Calculated properties

[B2GP-PLYP-D3(BJ)//ωB97X-D3(BJ)] unimolecular gas-phase decomposition of Ga(SiH3) to Ga + SiH3 (remark: not checked against measurements): energy required to break the bond at T = 0 K = 2.26 eV
[r2SCAN-D4//ωB97X-D3(BJ)] gas-phase Mo(CO)(PF3) fragmentation yielding Mo(PF3) and CO (remark: not checked against measurements; a ground state's spin is unsure): energy required to break the bond at T = 0 K = 2.10 eV